Simulation summary

Within r²SCAN+rVV10, 180° domain wall on (110) in ferroelectric orthorhombic Pca2_1 Hf0.5Zr0.5O2 with Hf substituted for Zr at the wall (with the tetragonal pattern reversed and the polar layers in register, cations ordered in planes that alternate along c, charge 0, defect at (0, 0.5, 0.5) of the non-polar parent's cell, one defect per 74 Å² of wall, wall moving with oxygen crossing the cation plane) (remark: not checked against measurements; depends on the cell's width) is found to have an energy barrier for the DW to step through the point defect, easy direction of motion of 0.269 eV, an Ea for the wall step through the defect, harder direction of 0.269 eV, an overall activation energy for the domain wall to cross the defect, easier direction of 0.269 eV, a largest overall uphill energy for the domain wall to get past the defect, harder of the two directions of 0.269 eV and a pristine-wall migration barrier for the same area of wall of 0.245 eV. La in place of Hf at the 180° domain wall on (010) in polar orthorhombic (Pca21) Hf0.5Zr0.5O2 (with the tetragonal pattern kept and the polar layers in register, cations ordered in planes that alternate along c, at -2% biaxial strain across the polar axis, charge -1, defect at (0, 0, 0) of the non-polar parent's cell, one defect per 53 Å² of wall, wall moving with oxygen staying in its cation tetrahedron) was studied in r²SCAN on r²SCAN+rVV10 geometries (remark: not checked against measurements; the periodic cell distorts the wall's potential step; a lower state, in which the wall leaves or distant rows reverse, isn't counted; corrected for a drift in the clean cell's energy; uncorrected for its images' field, which can attract the wall), where its energy barrier for the DW to step through the point defect, easy direction of motion equals 0.163 eV and its Ea for the wall step through the defect, harder direction equals 0.192 eV. Zr-for-Al substitution at the (10-10) 180° domain wall of wurtzite-structure AlN (the zigzag inversion boundary IDB*, charge +1, one defect per 185 Å² of wall, wall moving held flat) was studied in r²SCAN+rVV10 (remark: not checked against measurements; uncorrected for its images' field, which can attract the wall), where its energy barrier for the DW to step through the point defect, easy direction of motion equals 5.491 eV, its Ea for the wall step through the defect, harder direction equals 5.517 eV, its overall activation energy for the domain wall to cross the defect, easier direction equals 6.071 eV and its largest overall uphill energy for the domain wall to get past the defect, harder of the two directions equals 6.072 eV. a vacant N site at the (10-10)-oriented 180° domain wall in w-AlN (the zigzag inversion boundary IDB*, charge +1, one defect per 185 Å² of wall, wall moving held flat) was studied in r²SCAN on r²SCAN+rVV10 geometries (remark: not checked against measurements; uncorrected for its images' field, which can attract the wall), where its energy barrier for the DW to step through the point defect, easy direction of motion equals 5.293 eV, its Ea for the wall step through the defect, harder direction equals 5.550 eV, its overall activation energy for the domain wall to cross the defect, easier direction equals 6.239 eV and its largest overall uphill energy for the domain wall to get past the defect, harder of the two directions equals 6.251 eV. Within LDA on r²SCAN+rVV10 geometries, a vacant N site at the (10-10)-oriented 180° domain wall in w-GaN (the zigzag inversion boundary IDB*, charge +1, one defect per 99 Å² of wall, wall moving held flat) (remark: not checked against measurements; uncorrected for its images' field, which can attract the wall) is found to have an energy barrier for the DW to step through the point defect, easy direction of motion of 2.945 eV, an Ea for the wall step through the defect, harder direction of 3.137 eV, an overall activation energy for the domain wall to cross the defect, easier direction of 3.710 eV and a largest overall uphill energy for the domain wall to get past the defect, harder of the two directions of 3.715 eV. a proton bound to O at the 180° domain wall on (100) in tetragonal BaTiO3 (with a and b clamped to SrTiO3, charge +1, defect at (0.5, 0, 0.5) of the non-polar parent's cell, one defect per 65 Å² of wall, wall moving held flat) was studied in PBEsol on r²SCAN+rVV10 geometries (remark: not checked against measurements; the path didn't fully converge; uncorrected for its images' field, which can attract the wall), where its energy barrier for the DW to step through the point defect, easy direction of motion equals 0.402 eV, its Ea for the wall step through the defect, harder direction equals 0.402 eV, its overall activation energy for the domain wall to cross the defect, easier direction equals 0.402 eV and its largest overall uphill energy for the domain wall to get past the defect, harder of the two directions equals 0.402 eV. Within PBEsol on r²SCAN+rVV10 geometries, 180° domain wall on (110) in ferroelectric orthorhombic Pca2_1 Hf0.5Zr0.5O2 with N substituted for O at the wall (with the tetragonal pattern reversed and the polar layers in register, cations ordered in planes that alternate along c, charge -1, defect at (0.25, 0.75, 0.25) of the non-polar parent's cell, 3-fold O site, one defect per 74 Å² of wall, wall moving with oxygen crossing the cation plane) (remark: not checked against measurements; depends on the cell's width; uncorrected for its images' field, which can attract the wall) is found to have an energy barrier for the DW to step through the point defect, easy direction of motion of 0.233 eV, an Ea for the wall step through the defect, harder direction of 0.326 eV, an overall activation energy for the domain wall to cross the defect, easier direction of 0.346 eV and a largest overall uphill energy for the domain wall to get past the defect, harder of the two directions of 0.346 eV. 180° domain wall on (010) in ferroelectric orthorhombic Pca2_1 HfO2 with F substituted for O at the wall (with the tetragonal pattern reversed and the polar layers in register, which is locally Pbca, charge +1, defect at (0.25, 0.25, 0.25) of the non-polar parent's cell, 4-fold O site, one defect per 53 Å² of wall, wall moving with oxygen crossing the cation plane) was studied in r²SCAN+rVV10 (remark: not checked against measurements; uncorrected for its images' field, which can attract the wall), where its energy barrier for the DW to step through the point defect, easy direction of motion equals 0.929 eV, its Ea for the wall step through the defect, harder direction equals 0.951 eV, its overall activation energy for the domain wall to cross the defect, easier direction equals 0.966 eV and its largest overall uphill energy for the domain wall to get past the defect, harder of the two directions equals 0.966 eV. Within r²SCAN+rVV10, Li-for-Zn substitution at the (11-20) 180° domain wall of wurtzite-structure ZnO (the armchair inversion boundary, charge -1, one defect per 116 Å² of wall, wall moving held flat) (remark: not checked against measurements; uncorrected for its images' field, which can attract the wall) is found to have an energy barrier for the DW to step through the point defect, easy direction of motion of 0.945 eV, an Ea for the wall step through the defect, harder direction of 0.945 eV, an overall activation energy for the domain wall to cross the defect, easier direction of 0.999 eV and a largest overall uphill energy for the domain wall to get past the defect, harder of the two directions of 0.999 eV. Within PBEsol on r²SCAN+rVV10 geometries, C-for-N substitution at the (21-30) 180° domain wall of wurtzite-structure AlN (an IDB* with a kink every 2½ cells, whose step moves those kinks, at -2% biaxial strain across the polar axis, charge -1, one defect per 81 Å² of wall) (remark: not checked against measurements; uncorrected for its images' field, which can attract the wall) is found to have an energy barrier for the DW to step through the point defect, easy direction of motion of 1.019 eV, an Ea for the wall step through the defect, harder direction of 1.021 eV, an overall activation energy for the domain wall to cross the defect, easier direction of 1.280 eV and a largest overall uphill energy for the domain wall to get past the defect, harder of the two directions of 1.288 eV. Si-for-Al substitution at the (21-30) 180° domain wall of wurtzite-structure AlN (an IDB* with a kink every 2½ cells, whose step moves those kinks, charge +1, one defect per 123 Å² of wall) was studied in r²SCAN+rVV10 (remark: not checked against measurements; uncorrected for its images' field, which can attract the wall), where its energy barrier for the DW to step through the point defect, easy direction of motion equals 1.705 eV, its Ea for the wall step through the defect, harder direction equals 1.706 eV, its overall activation energy for the domain wall to cross the defect, easier direction equals 1.706 eV and its largest overall uphill energy for the domain wall to get past the defect, harder of the two directions equals 1.771 eV. K_Ba at the 180° (100) domain wall in tetragonal BaTiO3 (with a and b clamped to SrTiO3, charge -1, defect at (0, 0, 0) of the non-polar parent's cell, one defect per 65 Å² of wall, wall moving held flat) was studied in PBEsol on r²SCAN+rVV10 geometries (remark: not checked against measurements; uncorrected for its images' field, which can attract the wall), where its energy barrier for the DW to step through the point defect, easy direction of motion equals 0.352 eV, its Ea for the wall step through the defect, harder direction equals 0.356 eV, its overall activation energy for the domain wall to cross the defect, easier direction equals 0.356 eV and its largest overall uphill energy for the domain wall to get past the defect, harder of the two directions equals 0.356 eV. (Gd_Hf, V_O) defect pair at the 180° domain wall parallel to (010) in the polar orthorhombic Pca2₁ phase of HfO2 (with the tetragonal pattern reversed and the polar layers in register, which is locally Pbca, charge +1, defect at (0, 0, 0) and (0.25, -0.25, 0.25) of the non-polar parent's cell, 3-fold O site, one defect per 53 Å² of wall, wall moving with oxygen crossing the cation plane) was studied in r²SCAN on r²SCAN+rVV10 geometries (remark: not checked against measurements; uncorrected for its images' field, which can attract the wall), where its energy barrier for the DW to step through the point defect, easy direction of motion equals 0.952 eV, its Ea for the wall step through the defect, harder direction equals 1.075 eV, its overall activation energy for the domain wall to cross the defect, easier direction equals 1.032 eV and its largest overall uphill energy for the domain wall to get past the defect, harder of the two directions equals 1.075 eV. Within r²SCAN on r²SCAN+rVV10 geometries, co-substituted Sc_Al–O_N pair at the 180° (21-30) DW in wurtzite-phase AlN (an IDB* with a kink every 2½ cells, whose step moves those kinks, charge +1, defect at (0.333, 0.667, 0) and (0.667, 0.333, 0) of the non-polar parent's cell, one defect per 82 Å² of wall) (remark: not checked against measurements; uncorrected for its images' field, which can attract the wall) is found to have an energy barrier for the DW to step through the point defect, easy direction of motion of 0.376 eV, an Ea for the wall step through the defect, harder direction of 0.378 eV, an overall activation energy for the domain wall to cross the defect, easier direction of 1.294 eV and a largest overall uphill energy for the domain wall to get past the defect, harder of the two directions of 1.303 eV. Hf-for-Al substitution at the (10-10) 180° domain wall of wurtzite-structure AlN (the zigzag inversion boundary IDB*, charge +1, one defect per 93 Å² of wall, wall moving held flat) was studied in HSE06 on r²SCAN+rVV10 geometries (remark: not checked against measurements; uncorrected for its images' field, which can attract the wall), where its energy barrier for the DW to step through the point defect, easy direction of motion equals 2.808 eV, its Ea for the wall step through the defect, harder direction equals 2.835 eV, its overall activation energy for the domain wall to cross the defect, easier direction equals 3.134 eV and its largest overall uphill energy for the domain wall to get past the defect, harder of the two directions equals 3.155 eV. Zn-for-Al substitution at the (21-30) 180° domain wall of wurtzite-structure AlN (an IDB* with a kink every 2½ cells, whose step moves those kinks, charge -1, one defect per 82 Å² of wall) was studied in HSE06 on r²SCAN+rVV10 geometries (remark: not checked against measurements; uncorrected for its images' field, which can attract the wall), where its energy barrier for the DW to step through the point defect, easy direction of motion equals 0.927 eV, its Ea for the wall step through the defect, harder direction equals 0.934 eV, its overall activation energy for the domain wall to cross the defect, easier direction equals 1.157 eV and its largest overall uphill energy for the domain wall to get past the defect, harder of the two directions equals 1.190 eV. Within LDA on r²SCAN+rVV10 geometries, 180° domain wall on (010) in ferroelectric orthorhombic Pca2_1 HfO2 with Al substituted for Hf at the wall (with the tetragonal pattern reversed and the polar layers in register, which is locally Pbca, at +1% biaxial strain across the polar axis, charge -1, defect at (0, 0, 0) of the non-polar parent's cell, one defect per 53 Å² of wall, wall moving with oxygen crossing the cation plane) (remark: not checked against measurements; uncorrected for its images' field, which can attract the wall) is found to have an energy barrier for the DW to step through the point defect, easy direction of motion of 0.682 eV, an Ea for the wall step through the defect, harder direction of 0.884 eV, an overall activation energy for the domain wall to cross the defect, easier direction of 1.082 eV and a largest overall uphill energy for the domain wall to get past the defect, harder of the two directions of 1.084 eV. Hf in place of Zr at the 180° domain wall on (010) in polar orthorhombic (Pca21) ZrO2 (with the tetragonal pattern kept and the polar layers in register, charge 0, defect at (0, 0, 0) of the non-polar parent's cell, one defect per 54 Å² of wall, wall moving with oxygen staying in its cation tetrahedron) was studied in HSE06 on r²SCAN+rVV10 geometries (remark: not checked against measurements), where its energy barrier for the DW to step through the point defect, easy direction of motion equals 0.036 eV, its Ea for the wall step through the defect, harder direction equals 0.070 eV, its overall activation energy for the domain wall to cross the defect, easier direction equals 0.080 eV, its largest overall uphill energy for the domain wall to get past the defect, harder of the two directions equals 0.082 eV and its pristine-wall migration barrier for the same area of wall equals 0.041 eV. Within r²SCAN on r²SCAN+rVV10 geometries, Cr-for-Al substitution at the (21-30) 180° domain wall of wurtzite-structure AlN (an IDB* with a kink every 2½ cells, whose step moves those kinks, charge 0, one defect per 82 Å² of wall) (remark: not checked against measurements) is found to have an energy barrier for the DW to step through the point defect, easy direction of motion of 0.839 eV, an Ea for the wall step through the defect, harder direction of 0.847 eV, an overall activation energy for the domain wall to cross the defect, easier direction of 1.253 eV, a largest overall uphill energy for the domain wall to get past the defect, harder of the two directions of 1.299 eV and a pristine-wall migration barrier for the same area of wall of 1.027 eV. Within HSE06 on r²SCAN+rVV10 geometries, 180° domain wall on (010) in ferroelectric orthorhombic Pca2_1 Hf0.5Zr0.5O2 with Sr substituted for Hf at the wall (with the tetragonal pattern reversed and the polar layers in register, which is locally Pbca, cations ordered in planes that alternate along c, charge -2, defect at (0, 0, 0) of the non-polar parent's cell, one defect per 53 Å² of wall, wall moving with oxygen crossing the cation plane) (remark: not checked against measurements; uncorrected for its images' field, which can attract the wall) is found to have an energy barrier for the DW to step through the point defect, easy direction of motion of 0.915 eV, an Ea for the wall step through the defect, harder direction of 0.981 eV, an overall activation energy for the domain wall to cross the defect, easier direction of 0.963 eV and a largest overall uphill energy for the domain wall to get past the defect, harder of the two directions of 1.074 eV. tetragonal PbTiO3, 180° DW, (100) wall plane, V_O at the wall (with a and b clamped to SrTiO3, charge +2, defect at (0.5, 0, 0.5) of the non-polar parent's cell, one defect per 65 Å² of wall, wall moving held flat) was studied in r²SCAN+rVV10 (remark: not checked against measurements; uncorrected for its images' field, which can attract the wall), where its energy barrier for the DW to step through the point defect, easy direction of motion equals 0.420 eV, its Ea for the wall step through the defect, harder direction equals 0.420 eV, its overall activation energy for the domain wall to cross the defect, easier direction equals 0.552 eV and its largest overall uphill energy for the domain wall to get past the defect, harder of the two directions equals 0.552 eV. co-substituted Mg_Ga–O_N pair at the 180° (10-10) DW in wurtzite-phase GaN (the zigzag inversion boundary IDB*, charge 0, defect at (0.333, 0.667, 0) and (0.333, 0.667, -0.5) of the non-polar parent's cell, one defect per 99 Å² of wall, wall moving held flat) was studied in HSE06 on r²SCAN+rVV10 geometries (remark: not checked against measurements), where its energy barrier for the DW to step through the point defect, easy direction of motion equals 3.241 eV, its Ea for the wall step through the defect, harder direction equals 3.267 eV, its overall activation energy for the domain wall to cross the defect, easier direction equals 3.526 eV, its largest overall uphill energy for the domain wall to get past the defect, harder of the two directions equals 3.920 eV and its pristine-wall migration barrier for the same area of wall equals 3.425 eV. 180° domain wall on (110) in ferroelectric orthorhombic Pca2_1 Hf0.5Zr0.5O2 with Si substituted for Hf at the wall (with the tetragonal pattern reversed and the polar layers in register, cations ordered in planes that alternate along c, charge 0, defect at (0.5, 0.5, 0) of the non-polar parent's cell, one defect per 74 Å² of wall, wall moving with oxygen crossing the cation plane) was studied in LDA on r²SCAN+rVV10 geometries (remark: not checked against measurements; depends on the cell's width; a well on the path isn't counted), where its energy barrier for the DW to step through the point defect, easy direction of motion equals 0.211 eV, its Ea for the wall step through the defect, harder direction equals 0.562 eV, its overall activation energy for the domain wall to cross the defect, easier direction equals 0.564 eV and its largest overall uphill energy for the domain wall to get past the defect, harder of the two directions equals 0.830 eV. Within PBEsol on r²SCAN+rVV10 geometries, B-for-Al substitution at the (10-10) 180° domain wall of wurtzite-structure AlN (the zigzag inversion boundary IDB*, at +4% biaxial strain across the polar axis, charge 0, one defect per 94 Å² of wall, wall moving held flat) (remark: not checked against measurements; the path didn't fully converge) is found to have an energy barrier for the DW to step through the point defect, easy direction of motion of 1.700 eV, an Ea for the wall step through the defect, harder direction of 1.753 eV, an overall activation energy for the domain wall to cross the defect, easier direction of 1.827 eV and a largest overall uphill energy for the domain wall to get past the defect, harder of the two directions of 1.827 eV. 180° domain wall on (100) in ferroelectric orthorhombic Pca2_1 ZrO2 with Y substituted for Zr at the wall (with the tetragonal pattern kept and the polar layers in register, charge -1, defect at (0, 0, 0) of the non-polar parent's cell, one defect per 51 Å² of wall, wall moving with oxygen staying in its cation tetrahedron) was studied in HSE06 on r²SCAN+rVV10 geometries (remark: not checked against measurements; the fixed cell favours places midway through a step; depends on the cell's width; uncorrected for its images' field, which can attract the wall), where its energy barrier for the DW to step through the point defect, easy direction of motion equals 0.024 eV, its Ea for the wall step through the defect, harder direction equals 0.029 eV, its overall activation energy for the domain wall to cross the defect, easier direction equals 0.273 eV and its largest overall uphill energy for the domain wall to get past the defect, harder of the two directions equals 0.276 eV. Within r²SCAN on r²SCAN+rVV10 geometries, 180° domain wall on (010) in ferroelectric orthorhombic Pca2_1 HfO2 with H substituted for O at the wall (with the tetragonal pattern reversed and the polar layers in register, which is locally Pbca, charge +1, defect at (0.25, 0.75, 0.25) of the non-polar parent's cell, 3-fold O site, one defect per 53 Å² of wall, wall moving with oxygen crossing the cation plane) (remark: not checked against measurements; uncorrected for its images' field, which can attract the wall) is found to have an energy barrier for the DW to step through the point defect, easy direction of motion of 0.808 eV, an Ea for the wall step through the defect, harder direction of 0.901 eV, an overall activation energy for the domain wall to cross the defect, easier direction of 1.014 eV and a largest overall uphill energy for the domain wall to get past the defect, harder of the two directions of 1.015 eV. Within LDA on r²SCAN+rVV10 geometries, the Nd-for-Li substitution at a (11-20)-plane 180° domain wall in the R3c phase of LiNbO3 (the Y wall, charge +2, defect at (0.25, 0.25, 0.25) of the non-polar parent's rhombohedral cell, one defect per 82 Å² of wall) (remark: not checked against measurements; uncorrected for its images' field, which can attract the wall) is found to have an energy barrier for the DW to step through the point defect, easy direction of motion of 0.007 eV, an Ea for the wall step through the defect, harder direction of 0.068 eV, an overall activation energy for the domain wall to cross the defect, easier direction of 0.260 eV and a largest overall uphill energy for the domain wall to get past the defect, harder of the two directions of 0.263 eV. Si in place of Hf at the 180° domain wall on (010) in polar orthorhombic (Pca21) HfO2 (with the tetragonal pattern reversed and the polar layers in register, which is locally Pbca, charge 0, defect at (0, 0, 0) of the non-polar parent's cell, one defect per 53 Å² of wall, wall moving with oxygen crossing the cation plane) was studied in r²SCAN on r²SCAN+rVV10 geometries (remark: not checked against measurements), where its energy barrier for the DW to step through the point defect, easy direction of motion equals 0.439 eV, its Ea for the wall step through the defect, harder direction equals 0.883 eV, its overall activation energy for the domain wall to cross the defect, easier direction equals 1.261 eV, its largest overall uphill energy for the domain wall to get past the defect, harder of the two directions equals 1.270 eV and its pristine-wall migration barrier for the same area of wall equals 0.856 eV. Within r²SCAN on r²SCAN+rVV10 geometries, Sc-for-Al substitution at the (10-10) 180° domain wall of wurtzite-structure AlN (the zigzag inversion boundary IDB*, at +2% biaxial strain across the polar axis, charge 0, one defect per 93 Å² of wall, wall moving held flat) (remark: not checked against measurements) is found to have an energy barrier for the DW to step through the point defect, easy direction of motion of 2.455 eV, an Ea for the wall step through the defect, harder direction of 2.612 eV, an overall activation energy for the domain wall to cross the defect, easier direction of 2.668 eV, a largest overall uphill energy for the domain wall to get past the defect, harder of the two directions of 2.679 eV and a pristine-wall migration barrier for the same area of wall of 2.541 eV. 180° domain wall on (100) in ferroelectric orthorhombic Pca2_1 Hf0.5Zr0.5O2 with Ta substituted for Hf at the wall (with the tetragonal pattern reversed and the polar layers in register, cations ordered in planes that alternate along c, charge +1, defect at (0, 0, 0) of the non-polar parent's cell, one defect per 51 Å² of wall, wall moving with oxygen crossing the cation plane) was studied in PBEsol on r²SCAN+rVV10 geometries (remark: not checked against measurements; uncorrected for its images' field, which can attract the wall), where its energy barrier for the DW to step through the point defect, easy direction of motion equals 0.149 eV, its Ea for the wall step through the defect, harder direction equals 0.222 eV, its overall activation energy for the domain wall to cross the defect, easier direction equals 0.198 eV and its largest overall uphill energy for the domain wall to get past the defect, harder of the two directions equals 0.222 eV. V_O point defect at the 180° DW on (100) in o-HfO2 (Pca2_1) (with the tetragonal pattern kept and the polar layers in register, charge +2, defect at (0.25, 0.25, 0.25) of the non-polar parent's cell, 4-fold O site, one defect per 51 Å² of wall, wall moving with oxygen staying in its cation tetrahedron) was studied in PBEsol on r²SCAN+rVV10 geometries (remark: not checked against measurements; the fixed cell favours places midway through a step; depends on the cell's width; uncorrected for its images' field, which can attract the wall), where its energy barrier for the DW to step through the point defect, easy direction of motion equals 0.036 eV, its Ea for the wall step through the defect, harder direction equals 0.239 eV, its overall activation energy for the domain wall to cross the defect, easier direction equals 0.595 eV and its largest overall uphill energy for the domain wall to get past the defect, harder of the two directions equals 0.608 eV. Mg in place of Ti at the 180° domain wall on (100) in tetragonal PbTiO3 (with a and b clamped to SrTiO3, charge -2, defect at (0.5, 0.5, 0.5) of the non-polar parent's cell, one defect per 65 Å² of wall, wall moving held flat) was studied in HSE06 on r²SCAN+rVV10 geometries (remark: not checked against measurements; uncorrected for its images' field, which can attract the wall; may not be converged with the cell's length), where its energy barrier for the DW to step through the point defect, easy direction of motion equals 0.221 eV, its Ea for the wall step through the defect, harder direction equals 0.221 eV, its overall activation energy for the domain wall to cross the defect, easier direction equals 0.611 eV and its largest overall uphill energy for the domain wall to get past the defect, harder of the two directions equals 0.612 eV.